DFT results

When Sb2Ga2SSe5 in Cm, #8 is calculated with rev-vdW-DF2, the mean atomic volume is 25 Å3/atom.